InBi in I4/m by DFT (PBEsol) → lattice constant a 12.12 angstrom, unit-cell edge length c 3.204 angstrom, density 9.133 g cm⁻³, average distance from each atom to its closest neighbor 3.147 angstrom
Ga₃NPBi in P1 by DFT (PBEsol) → lattice constant a 3.643 angstrom, b-axis lattice constant 5.563 angstrom, unit-cell edge length c 6.660 angstrom, density 6.567 g cm⁻³, average distance from each atom to its closest neighbor 2.172 angstrom, average bond length from Bi to its 4 closest atoms 2.739 angstrom